Calculated properties

r²SCAN predicts that the Si_2Ge≡Ge• dangling bond with added H, near the SiO2/relaxed Si0.5Ge0.5(001) interface (0.6 Å from interface 2 on the Si0.5Ge0.5 side) (remark: one site in one model; a lower structure may be missing; the same calculation in HSE06 missed its lab check) has an E_B for H relative to H_i 8.6 Å into Si0.5Ge0.5 (E_F at Si0.5Ge0.5 VBM, E_B > 0 bound) of 2.12 eV, a H binding energy, interstitial reference 8.6 Å into the Si0.5Ge0.5 (positive = bound), E_F at the Si0.5Ge0.5 midgap of 2.15 eV and an E_bind(H) w.r.t. H_i 8.6 Å into Si0.5Ge0.5, positive if bound, E_F at CBM(Si0.5Ge0.5) of 1.55 eV.